Simulation summary

InGaZnO₄ in a low-density amorphous state at 5.24 g/cm³, Ga atom (neighbours O at 1.88, 1.89, 1.90 and 2.04 Å; nearest metal Zn at 3.01 Å; 1.94 Å from the defect) at an O vacancy (charge +1; the missing O was bonded to 1 In, 2 Ga and 1 Zn; nearest metals Ga at 1.8 Å, Ga at 1.9 Å, In at 2.7 Å, Zn at 2.9 Å and Zn at 3.7 Å)
functional: r2SCAN
remark: a learned potential made the glass; this form is never the stable one in HSE06
s-channel spin population in the atom's projector augmented-wave sphere: 0.011 electrons
l = 1 projected spin population in the atom's PAW augmentation sphere: 0.021 electrons
d contribution to the atomic spin moment inside the PAW sphere: 0.010 electrons